Relaxed structures from a DFT study of O2 adsorbed on bare WC(0001), ending in W

They can include metastable forms and reference structures, such as a clean host or a free molecule. Learned potentials proposed many of the starting structures, and made any amorphous part.

A slab (C36O2W48), relaxed in r2SCAN+rVV10 with the first 36 atoms held:
86
Lattice="10.0706 0 0 -5.0353 8.7213 0 0 0 25" pbc="T T F"
W 0 0 5
W 5.035 0 5
W 2.518 1.454 5
W 7.553 1.454 5
W 0 2.907 5
W 5.035 2.907 5
W -2.518 4.361 5
W 2.518 4.361 5
W 0 5.814 5
W 5.035 5.814 5
W -2.518 7.268 5
W 2.518 7.268 5
C 1.679 0 6.416
C 6.714 0 6.416
C -0.839 1.454 6.416
C 4.196 1.454 6.416
C 1.679 2.907 6.416
C 6.714 2.907 6.416
C -0.839 4.361 6.416
C 4.196 4.361 6.416
C -3.357 5.814 6.416
C 1.679 5.814 6.416
C -0.839 7.268 6.416
C 4.196 7.268 6.416
W 0 0 7.833
W 5.035 0 7.833
W 2.518 1.454 7.833
W 7.553 1.454 7.833
W 0 2.907 7.833
W 5.035 2.907 7.833
W -2.518 4.361 7.833
W 2.518 4.361 7.833
W 0 5.814 7.833
W 5.035 5.814 7.833
W -2.518 7.268 7.833
W 2.518 7.268 7.833
C 1.68 2.908 9.249
C 6.714 2.908 9.25
C 1.678 0.001 9.252
C 6.714 0 9.252
C -0.84 1.454 9.253
C 4.197 1.454 9.255
C -0.84 4.361 9.253
C 4.197 4.361 9.255
C -3.356 5.815 9.253
C 1.678 5.814 9.252
C -0.84 7.268 9.252
C 4.195 7.268 9.252
W 2.517 1.454 10.672
W 7.548 1.454 10.674
W 0.006 2.907 10.667
W 5.038 2.908 10.67
W 2.516 4.36 10.672
W 7.548 4.36 10.674
W 0 5.816 10.67
W 5.035 5.817 10.669
W -2.518 7.269 10.674
W 2.517 7.267 10.674
W -5.035 8.72 10.67
W 0 8.719 10.669
C 1.668 0.007 12.103
C -0.838 1.46 12.084
C 4.202 1.452 12.105
C 1.678 2.905 12.101
C 6.717 2.906 12.111
C -0.838 4.353 12.084
C 4.201 4.36 12.105
C -3.357 5.818 12.102
C 1.671 5.804 12.104
C -0.842 7.259 12.108
C 4.194 7.275 12.108
C 1.68 8.716 12.103
W 10.052 0.019 13.483
W 7.54 1.429 13.482
W 2.552 1.468 13.456
W 0.001 2.908 13.493
W 5.057 2.906 13.457
W 2.55 4.341 13.457
W -2.531 4.387 13.482
W -0.017 5.796 13.481
W 5.039 5.832 13.453
W 2.488 7.219 13.459
W -2.548 7.315 13.458
W 0.004 8.701 13.454
O 9.19 1.442 14.675
O -0.881 4.368 14.673

A slab (C36O2W48), relaxed in rev-vdW-DF2 with the first 36 atoms held:
86
Lattice="10.1008 0 0 -5.0504 8.7475 0 0 0 25.075" pbc="T T F"
W 0 0 5.015
W 5.05 0 5.015
W 2.526 1.458 5.015
W 7.576 1.458 5.015
W 0 2.916 5.015
W 5.05 2.916 5.015
W -2.526 4.374 5.015
W 2.526 4.374 5.015
W 0 5.831 5.015
W 5.05 5.831 5.015
W -2.526 7.29 5.015
W 2.526 7.29 5.015
C 1.684 0 6.435
C 6.734 0 6.435
C -0.842 1.458 6.435
C 4.209 1.458 6.435
C 1.684 2.916 6.435
C 6.734 2.916 6.435
C -0.841 4.374 6.435
C 4.209 4.374 6.435
C -3.367 5.831 6.435
C 1.684 5.831 6.435
C -0.842 7.29 6.435
C 4.209 7.29 6.435
W 0 0 7.856
W 5.05 0 7.856
W 2.526 1.458 7.856
W 7.576 1.458 7.856
W 0 2.916 7.856
W 5.05 2.916 7.856
W -2.526 4.374 7.856
W 2.526 4.374 7.856
W 0 5.831 7.856
W 5.05 5.831 7.856
W -2.526 7.29 7.856
W 2.526 7.29 7.856
C 1.684 0 9.28
C 6.734 0.001 9.28
C -0.842 1.46 9.28
C 4.209 1.459 9.28
C 1.682 2.917 9.28
C 6.735 2.919 9.284
C -0.844 4.374 9.284
C 4.21 4.374 9.28
C -3.365 5.83 9.284
C 1.683 5.832 9.28
C -0.842 7.289 9.28
C 4.21 7.289 9.28
W -0.001 0.002 10.702
W 2.526 1.458 10.7
W 7.574 1.461 10.704
W -0.002 2.919 10.705
W 5.053 2.916 10.704
W -2.525 4.374 10.719
W 2.527 4.374 10.702
W -0.002 5.83 10.704
W 5.054 5.831 10.705
W -2.526 7.287 10.704
W 2.525 7.29 10.7
W -0.001 8.746 10.701
C 6.737 0 12.136
C 4.207 1.461 12.136
C 9.256 1.46 12.138
C 1.68 2.913 12.137
C 6.733 2.915 12.148
C -0.843 4.373 12.148
C 4.212 4.372 12.138
C 1.679 5.833 12.137
C 6.733 5.83 12.148
C -0.844 7.285 12.138
C 4.208 7.285 12.137
C -3.364 8.745 12.137
W -0.001 0.001 13.495
W 5.05 -0.001 13.494
W 7.563 1.429 13.499
W 2.525 1.458 13.492
W 0.028 2.91 13.5
W 5.032 2.891 13.499
W 2.526 4.374 13.495
W 0.027 5.837 13.499
W 5.031 5.853 13.5
W -2.534 7.316 13.499
W 2.525 7.289 13.492
W -2.525 4.374 13.632
O 7.57 4.365 15.506
O 7.565 4.354 16.78

A slab (C36O2W48), relaxed in vdW-DF2 with the first 36 atoms held:
86
Lattice="10.3133 0 0 -5.1566 8.9315 0 0 0 25.6025" pbc="T T F"
W 0 0 5.12
W 5.156 0 5.12
W 2.579 1.489 5.12
W 7.735 1.489 5.12
W 0 2.977 5.12
W 5.156 2.977 5.12
W -2.579 4.466 5.12
W 2.579 4.466 5.12
W 0 5.954 5.12
W 5.156 5.954 5.12
W -2.579 7.443 5.12
W 2.579 7.443 5.12
C 1.719 0 6.571
C 6.876 0 6.571
C -0.859 1.489 6.571
C 4.297 1.489 6.571
C 1.719 2.977 6.571
C 6.876 2.977 6.571
C -0.859 4.466 6.571
C 4.297 4.466 6.571
C -3.438 5.954 6.571
C 1.72 5.954 6.571
C -0.859 7.443 6.571
C 4.297 7.443 6.571
W 0 0 8.022
W 5.156 0 8.022
W 2.579 1.489 8.022
W 7.735 1.489 8.022
W 0 2.977 8.022
W 5.156 2.977 8.022
W -2.579 4.466 8.022
W 2.579 4.466 8.022
W 0 5.954 8.022
W 5.156 5.954 8.022
W -2.579 7.443 8.022
W 2.579 7.443 8.022
C 1.719 0 9.472
C 6.876 0.001 9.472
C -0.86 1.491 9.472
C 4.298 1.49 9.472
C 1.718 2.978 9.472
C 6.877 2.98 9.478
C -0.862 4.467 9.478
C 4.299 4.466 9.472
C -3.436 5.952 9.478
C 1.718 5.955 9.472
C -0.86 7.442 9.472
C 4.299 7.443 9.472
W -0.001 0.002 10.921
W 2.579 1.489 10.919
W 7.734 1.492 10.924
W -0.003 2.98 10.925
W 5.16 2.978 10.924
W -2.578 4.466 10.945
W 2.58 4.466 10.921
W -0.002 5.952 10.924
W 5.16 5.954 10.925
W -2.579 7.44 10.924
W 2.579 7.444 10.919
W -0.001 8.93 10.92
C 6.879 0.001 12.383
C 4.296 1.492 12.383
C 9.451 1.49 12.384
C 1.715 2.974 12.384
C 6.875 2.977 12.398
C -0.861 4.465 12.397
C 4.3 4.465 12.385
C 1.714 5.955 12.383
C 6.875 5.952 12.398
C -0.862 7.439 12.385
C 4.296 7.438 12.384
C -3.434 8.928 12.383
W -0.001 0.002 13.771
W 2.578 1.488 13.768
W 7.72 1.454 13.774
W 5.134 2.947 13.774
W 0.035 2.97 13.775
W 2.58 4.466 13.771
W 0.034 5.961 13.774
W 5.132 5.982 13.775
W 2.578 7.442 13.768
W -2.59 7.476 13.774
W -0.001 8.93 13.77
W -2.578 4.467 13.93
O 7.731 4.46 15.825
O 7.728 4.451 17.136

A slab (C36O2W48), relaxed in RPBE with the first 36 atoms held:
86
Lattice="10.1612 0 0 -5.0806 8.7998 0 0 0 25.225" pbc="T T F"
W 0 0 5.045
W 5.08 0 5.045
W 2.541 1.467 5.045
W 7.621 1.467 5.045
W 0 2.933 5.045
W 5.08 2.933 5.045
W -2.541 4.4 5.045
W 2.541 4.4 5.045
W 0 5.866 5.045
W 5.08 5.866 5.045
W -2.541 7.333 5.045
W 2.541 7.333 5.045
C 1.694 0 6.474
C 6.774 0 6.474
C -0.847 1.467 6.474
C 4.234 1.467 6.474
C 1.694 2.933 6.474
C 6.774 2.933 6.474
C -0.847 4.4 6.474
C 4.234 4.4 6.474
C -3.387 5.866 6.474
C 1.694 5.866 6.474
C -0.847 7.333 6.474
C 4.234 7.333 6.474
W 0 0 7.904
W 5.08 0 7.904
W 2.541 1.467 7.904
W 7.621 1.467 7.904
W 0 2.933 7.904
W 5.08 2.933 7.904
W -2.541 4.4 7.904
W 2.541 4.4 7.904
W 0 5.866 7.904
W 5.08 5.866 7.904
W -2.541 7.333 7.904
W 2.541 7.333 7.904
C 1.694 0 9.335
C 6.775 0.002 9.334
C -0.847 1.468 9.335
C 4.235 1.468 9.335
C 1.692 2.934 9.335
C 6.776 2.937 9.34
C -0.85 4.401 9.34
C 4.235 4.4 9.335
C -3.385 5.864 9.34
C 1.693 5.867 9.335
C -0.847 7.333 9.335
C 4.235 7.333 9.335
W 0 0.001 10.763
W 5.08 -0.001 10.762
W 2.541 1.467 10.761
W 7.62 1.47 10.766
W -0.003 2.936 10.767
W 5.083 2.934 10.766
W -2.54 4.4 10.783
W 2.541 4.4 10.763
W -0.002 5.865 10.766
W 5.084 5.865 10.767
W -2.541 7.33 10.766
W 2.54 7.334 10.761
C 6.777 0 12.206
C 4.232 1.47 12.206
C 9.312 1.467 12.21
C 1.69 2.93 12.207
C 6.774 2.933 12.223
C -0.849 4.399 12.222
C 4.235 4.399 12.21
C 1.689 5.867 12.207
C 6.773 5.864 12.222
C -0.849 7.33 12.21
C 4.233 7.328 12.207
C -3.384 8.796 12.207
W 5.081 0.001 13.57
W 7.611 1.437 13.574
W 2.539 1.466 13.567
W 0.029 2.924 13.575
W 5.059 2.909 13.574
W 2.539 4.399 13.571
W 0.027 5.874 13.574
W 5.058 5.887 13.575
W 2.54 7.332 13.567
W -2.548 7.361 13.574
W -5.08 8.799 13.571
W -2.54 4.4 13.718
O 7.618 4.396 15.608
O 7.618 4.393 16.887

A slab (C36O2W48), relaxed in rev-vdW-DF2 with the first 36 atoms held:
86
Lattice="10.1008 0 0 -5.0504 8.7475 0 0 0 25.075" pbc="T T F"
W 0 0 5.015
W 5.05 0 5.015
W 2.526 1.458 5.015
W 7.576 1.458 5.015
W 0 2.916 5.015
W 5.05 2.916 5.015
W -2.526 4.374 5.015
W 2.526 4.374 5.015
W 0 5.831 5.015
W 5.05 5.831 5.015
W -2.526 7.29 5.015
W 2.526 7.29 5.015
C 1.684 0 6.435
C 6.734 0 6.435
C -0.842 1.458 6.435
C 4.209 1.458 6.435
C 1.684 2.916 6.435
C 6.734 2.916 6.435
C -0.841 4.374 6.435
C 4.209 4.374 6.435
C -3.367 5.831 6.435
C 1.684 5.831 6.435
C -0.842 7.29 6.435
C 4.209 7.29 6.435
W 0 0 7.856
W 5.05 0 7.856
W 2.526 1.458 7.856
W 7.576 1.458 7.856
W 0 2.916 7.856
W 5.05 2.916 7.856
W -2.526 4.374 7.856
W 2.526 4.374 7.856
W 0 5.831 7.856
W 5.05 5.831 7.856
W -2.526 7.29 7.856
W 2.526 7.29 7.856
C 1.684 0.001 9.28
C 6.734 0 9.28
C -0.843 1.458 9.28
C 4.21 1.458 9.283
C 1.686 2.917 9.277
C 6.735 2.917 9.277
C -0.842 4.375 9.28
C 4.21 4.374 9.283
C -3.366 5.833 9.281
C 1.684 5.832 9.28
C -0.843 7.29 9.279
C 4.207 7.29 9.279
W 2.524 1.459 10.704
W 7.57 1.458 10.706
W 0.005 2.916 10.699
W 5.054 2.917 10.703
W 2.524 4.373 10.705
W 7.571 4.373 10.706
W 0 5.834 10.702
W 5.05 5.835 10.702
W -2.525 7.291 10.706
W 2.524 7.288 10.706
W -5.05 8.746 10.702
W 0.001 8.745 10.702
C 1.671 0.009 12.14
C -0.842 1.465 12.122
C 4.215 1.456 12.142
C 1.681 2.914 12.139
C 6.74 2.915 12.148
C -0.842 4.366 12.122
C 4.215 4.373 12.142
C -3.366 5.836 12.139
C 1.675 5.819 12.14
C -0.846 7.28 12.145
C 4.206 7.297 12.145
C 1.686 8.742 12.139
W 10.082 0.016 13.521
W 7.562 1.431 13.521
W 2.561 1.473 13.497
W 0 2.917 13.532
W 5.073 2.915 13.497
W -2.54 4.401 13.521
W 2.559 4.354 13.498
W -0.016 5.816 13.519
W 5.055 5.849 13.494
W 2.495 7.239 13.498
W -2.555 7.339 13.498
W 0.004 8.728 13.494
O 9.221 1.44 14.725
O -0.88 4.386 14.723

A slab (C36O2W48), relaxed in vdW-DF2 with the first 36 atoms held:
86
Lattice="10.3133 0 0 -5.1566 8.9315 0 0 0 25.6025" pbc="T T F"
W 0 0 5.12
W 5.156 0 5.12
W 2.579 1.489 5.12
W 7.735 1.489 5.12
W 0 2.977 5.12
W 5.156 2.977 5.12
W -2.579 4.466 5.12
W 2.579 4.466 5.12
W 0 5.954 5.12
W 5.156 5.954 5.12
W -2.579 7.443 5.12
W 2.579 7.443 5.12
C 1.719 0 6.571
C 6.876 0 6.571
C -0.859 1.489 6.571
C 4.297 1.489 6.571
C 1.719 2.977 6.571
C 6.876 2.977 6.571
C -0.859 4.466 6.571
C 4.297 4.466 6.571
C -3.438 5.954 6.571
C 1.72 5.954 6.571
C -0.859 7.443 6.571
C 4.297 7.443 6.571
W 0 0 8.022
W 5.156 0 8.022
W 2.579 1.489 8.022
W 7.735 1.489 8.022
W 0 2.977 8.022
W 5.156 2.977 8.022
W -2.579 4.466 8.022
W 2.579 4.466 8.022
W 0 5.954 8.022
W 5.156 5.954 8.022
W -2.579 7.443 8.022
W 2.579 7.443 8.022
C 1.719 0.001 9.473
C 6.876 0.001 9.473
C -0.86 1.489 9.473
C 4.298 1.489 9.475
C 1.721 2.978 9.47
C 6.876 2.978 9.471
C -0.86 4.466 9.473
C 4.298 4.466 9.475
C -3.437 5.955 9.474
C 1.719 5.955 9.473
C -0.86 7.443 9.472
C 4.296 7.444 9.472
W 2.576 1.49 10.925
W 7.73 1.49 10.928
W 0.006 2.978 10.921
W 5.159 2.978 10.922
W 2.576 4.466 10.925
W 7.73 4.465 10.928
W 0.001 5.957 10.922
W 5.157 5.957 10.922
W -2.578 7.443 10.927
W 2.578 7.444 10.927
W -5.156 8.929 10.923
W 0 8.93 10.922
C 1.706 0.005 12.388
C -0.856 1.496 12.371
C 4.302 1.487 12.39
C 1.715 2.975 12.388
C 6.879 2.976 12.399
C -0.856 4.457 12.371
C 4.302 4.464 12.39
C 1.709 5.946 12.388
C -3.438 5.955 12.387
C -0.861 7.434 12.393
C 4.297 7.45 12.393
C 1.721 8.929 12.387
W 10.296 0.012 13.8
W 2.618 1.505 13.772
W 7.714 1.457 13.801
W 0.004 2.978 13.813
W 5.18 2.976 13.773
W 2.616 4.444 13.773
W 7.714 4.497 13.801
W -0.016 5.942 13.797
W 5.161 5.973 13.769
W 2.545 7.387 13.774
W -2.612 7.498 13.774
W 0.004 8.91 13.77
O 9.41 1.463 15.024
O -0.903 4.486 15.021

A slab (C36O2W48), relaxed in RPBE with the first 36 atoms held:
86
Lattice="10.1612 0 0 -5.0806 8.7998 0 0 0 25.225" pbc="T T F"
W 0 0 5.045
W 5.08 0 5.045
W 2.541 1.467 5.045
W 7.621 1.467 5.045
W 0 2.933 5.045
W 5.08 2.933 5.045
W -2.541 4.4 5.045
W 2.541 4.4 5.045
W 0 5.866 5.045
W 5.08 5.866 5.045
W -2.541 7.333 5.045
W 2.541 7.333 5.045
C 1.694 0 6.474
C 6.774 0 6.474
C -0.847 1.467 6.474
C 4.234 1.467 6.474
C 1.694 2.933 6.474
C 6.774 2.933 6.474
C -0.847 4.4 6.474
C 4.234 4.4 6.474
C -3.387 5.866 6.474
C 1.694 5.866 6.474
C -0.847 7.333 6.474
C 4.234 7.333 6.474
W 0 0 7.904
W 5.08 0 7.904
W 2.541 1.467 7.904
W 7.621 1.467 7.904
W 0 2.933 7.904
W 5.08 2.933 7.904
W -2.541 4.4 7.904
W 2.541 4.4 7.904
W 0 5.866 7.904
W 5.08 5.866 7.904
W -2.541 7.333 7.904
W 2.541 7.333 7.904
C 1.693 0.001 9.335
C 6.775 0 9.335
C -0.848 1.467 9.335
C 4.235 1.467 9.337
C 1.695 2.934 9.332
C 6.775 2.934 9.332
C -0.847 4.401 9.335
C 4.235 4.401 9.337
C -3.386 5.867 9.335
C 1.694 5.867 9.335
C -0.848 7.333 9.334
C 4.233 7.334 9.334
W 2.539 1.468 10.766
W 7.616 1.467 10.769
W 0.005 2.934 10.763
W 5.084 2.934 10.764
W 2.538 4.399 10.766
W 7.616 4.399 10.769
W 0 5.868 10.764
W 5.081 5.87 10.764
W -2.54 7.334 10.768
W 2.539 7.332 10.768
W -5.08 8.799 10.765
W 0.001 8.797 10.764
C 1.682 0.008 12.211
C -0.846 1.473 12.194
C 4.24 1.465 12.213
C 1.691 2.931 12.211
C 6.78 2.932 12.22
C -0.847 4.392 12.194
C 4.24 4.399 12.213
C -3.386 5.87 12.21
C 1.685 5.854 12.211
C -0.851 7.324 12.216
C 4.231 7.341 12.216
C 1.696 8.794 12.21
W 10.142 0.016 13.599
W 7.608 1.439 13.598
W 2.575 1.481 13.571
W -0.001 2.934 13.612
W 5.103 2.932 13.572
W -2.554 4.428 13.598
W 2.574 4.38 13.572
W -0.017 5.85 13.596
W 5.085 5.883 13.569
W 2.51 7.282 13.573
W -2.571 7.382 13.573
W 0.004 8.78 13.57
O 9.272 1.446 14.821
O -0.889 4.414 14.818
